Simulation summary

With DFT (PBE), we obtain for the (11-20) surface of Ta2CS in R-3m (14.6 Å film) (remark: doubtful: it includes the strain energy of another functional's geometry) a surface energy of 2.0 J/m^2.
Calculations on the (10-11) surface of Al3Ni2 in R-3m (9.5 Å film) with PET-OMat-S (machine-learned potential) yield a surface energy of 1.4 J/m^2.
With PET-MAD-S 1.6 (machine-learned potential), we obtain for RbSn₃ (0001) in P6₃/mmc (5.4-Å-thick slab) a surface energy of 0.2 J/m^2.
With DFT (PBE), we obtain for vacancy-ordered double perovskite Cl₆Rb₂Te (111) in Fm3̄m (18.3-Å-thick slab) a surface energy of 0.0 J/m^2.
Calculations on Bi₂CaMg₂ (112̄0) in P3̄m1 (9.6-Å-thick slab) with r2SCAN meta-GGA (remark: doubtful: it includes the strain energy of another functional's geometry) yield a surface energy of 0.6 J/m^2.
Calculations on ordered Ga₀.₆Al₀.₄As₀.₆Sb₀.₄ (112̄0) in R3m (6.2-Å-thick slab) with DFT (PBEsol) yield a surface energy of 0.7 J/m^2.
Calculations on TiSi2-type Ge₂Ti (010) (10.8-Å-thick slab) with r2SCAN meta-GGA (remark: doubtful: it includes the strain energy of another functional's geometry) yield a surface energy of 1.3 J/m^2.
With PBE+D3, we obtain for the (010) surface of MgZn3S3Se in Cm (9.7 Å film) (remark: doubtful: it includes the strain energy of another functional's geometry) a surface energy of 0.7 J/m^2.
With MACE-MPA-0 (machine-learned potential), we obtain for the (100) surface of KHS in P21/m (8.4 Å film) a surface energy of 0.3 J/m^2.
With DFT (PBE), we obtain for Au₃Ga₄In₂ (0001) in P3̄m1 (10.8-Å-thick slab) (remark: doubtful: it includes the strain energy of another functional's geometry) a surface energy of 0.5 J/m^2.
Calculations on the (100) surface of CoNi2Si6 in Immm (5.7 Å film) with DFT (PBEsol) yield a surface energy of 1.8 J/m^2.
With DFT (PBE), we obtain for D022 Al₃Nb (100) (7.6-Å-thick slab) (remark: doubtful: it includes the strain energy of another functional's geometry) a surface energy of 2.1 J/m^2.
Calculations on the (0001) facet of low quartz (O₂Si) (5.5-Å-thick slab) with DFT (PBEsol) yield a surface energy of 2.4 J/m^2. When O2Si (quartz, P3121) is measured, the mean surface energy is 0.78 J/m² (powder).
Calculations on ordered Hf₀.₅Zr₀.₅O₂ (010) in Pmmn (5.4-Å-thick slab) with CHGNet 0.3.0 (machine-learned potential) yield a surface energy of 1.3 J/m^2.
With Stillinger-Weber (force field), we obtain for ordered Cd₀.₅Hg₀.₅S₀.₅Se₀.₅ (112̄0) in R3m (8.6-Å-thick slab) a surface energy of 0.7 J/m^2.
With SevenNet-l3i5 (machine-learned potential), we obtain for the (11-20) surface of Ge2SiC in R3m (7.1 Å film) a surface energy of 0.7 J/m^2.
Calculations on ordered Sn₀.₅Ge₀.₅Se₀.₅Te₀.₅ (112̄0) in R3m (8.3-Å-thick slab) with DFT (PBE) (remark: doubtful: it includes the strain energy of another functional's geometry) yield a surface energy of 0.2 J/m^2.
With PET-OMat-S (machine-learned potential), we obtain for the (010) surface of In3GaTe4 in P-1 (13.9 Å film) a surface energy of 0.2 J/m^2.
Calculations on Ni₂Si₂Y (100) in I4/mmm (3.9-Å-thick slab) with r2SCAN meta-GGA yield a surface energy of 1.9 J/m^2.
Calculations on the (001) surface of CrB in Cmcm (14.5 Å film) with r2SCAN meta-GGA (remark: doubtful: it includes the strain energy of another functional's geometry) yield a surface energy of 3.7 J/m^2.
With DFT (PBE), we obtain for L12 Au₃Ni (111) (11.5-Å-thick slab) (remark: doubtful: it includes the strain energy of another functional's geometry) a surface energy of 0.8 J/m^2.
Calculations on MnV (110) in Pm3̄m (12.1-Å-thick slab) with PET-OMat-S (machine-learned potential) yield a surface energy of 3.0 J/m^2.
With r2SCAN+rVV10, we obtain for As₄MoNb (100) in C2/m (16.8-Å-thick slab) (remark: doubtful: it includes the strain energy of another functional's geometry) a surface energy of 0.4 J/m^2.
Calculations on the (11-20) surface of wurtzite AlP in P63mc (5.8 Å film) with SevenNet-0 (machine-learned potential) yield a surface energy of 0.8 J/m^2.